DFT results

NaC2O2 (P21/c), N-for-O substitution (4-fold site), 6.25% N doping | HSE | lattice constant a: 3.526 Å | lattice constant b: 6.954 Å | lattice constant c: 10.42 Å | mean distance from the doped site to its nearest neighbour: 1.240 Å | change in volume per atom: 1.473 %
Sc2Sb2Se3Te3 (Cm) | rVV10 | volume: 29.3 Å³ per atom
La2PdAl6, film, in (10-10) orientation,, approximately 10 Å thick, indexed in the ordered unit cell, with Ga on the outermost Al sites | optB88-vdW | work function: 2.82 eV
Y4Zr3O12 (R-3) | SevenNet-0+D3(BJ) (machine-learned potential) | lowest optical phonon at the zone centre (negative if imaginary): 66.77 cm⁻¹
Ba2MnWO6 (I4/mmm), F-for-O substitution, substituted fraction x = 1/18 | GGA-PBEsol (remark: not the ground state) | net spin moment of the cell: 14 μB | largest spin moment on one atom: 4.075 μB
MgCd3HgO5 (Cm) | GGA-PBEsol | density of states within about 0.4 eV of the Fermi level: 0.134 states/eV per atom
TiIrGe (Pnma) | SevenNet-l3i5 (machine-learned potential) | energy of formation: -0.74 eV per atom
CdB2 (P6/mmm) | OFR2 | volume: 11.2 Å³ per atom
V3NiO8 (C2), neutral O vacancy defect (site 1 of 4), 24-atom host supercell | r²SCAN | density of states within about 0.4 eV of the Fermi level: 0.259 states/eV per atom | spin polarisation near the Fermi level: -37.76 % | net spin moment of the cell: 3.844 μB | largest spin moment on one atom: 1.546 μB
HfSn3Te4 (I4mm) | r²SCAN | density of states within about 0.4 eV of the Fermi level: 0.713 states/eV per atom
Sc4RhAu2Ag (R-3m), (11-20) surface plane, d_slab = 11.8 Å | GGA-PBEsol | surface energy: 1.27 J/m²
UMn4P2 (P42/mnm), (001) surface plane, d_slab = 7.1 Å | GGA-PBEsol | net moment: 0.72 μB per atom
Sr3V2O5H2 (Immm), N-for-O substitution (site 1 of 3), 20% N doping | HSE (remark: not the ground state) | net spin moment of the cell: 3 μB | largest spin moment on one atom: 1.250 μB
zinc-blende ZnSe (F-43m) | r²SCAN+D3(BJ) | calculated widest gap near the Fermi level: 1.939 eV | calculated gap between filled and empty levels: 1.939 eV [experiment: band gap = 2.67 eV (cubic, 300 K)]
CaCuPtGe2 (I-4m2), Sr-for-Ca substitution, substituted fraction x = 1/5 | HSE | density of states within about 0.4 eV of the Fermi level: 0.362 states/eV per atom
Rb2TiCl4Br2 (I4/mmm) | r²SCAN+D3(BJ)-ATM | energy of formation: -2.08 eV per atom